We ran r2SCAN+rVV10 on the (001) face of In1 S2 Y1 [C2/m] and found that its ionization energy is 5.59 eV.

When As2 Ge1 O7 [P1̄] is calculated with G0W0@r2SCAN (with r2SCAN's spin-orbit coupling added), the computed minimum direct band gap (G0W0+SOC) is 6.03 eV and the computed difference between the direct and fundamental band gaps (G0W0+SOC) is 0.08 eV.